Within r2SCAN, B2CdO6Ti (R-3c, #167) is found to have a magnetic moment of 0.00 μB per atom. Within r2SCAN, InRh (P6/mmm, #191) is found to have a magnetic moment of 0.00 μB per atom. Fe3Li2O8V (Imm2, #44) was studied in r2SCAN+U, where its magnetic moment equals 0.36 μB per atom. Within r2SCAN, AlCdCsTe3 (P2221, #17) is found to have a magnetic moment of 0.00 μB per atom.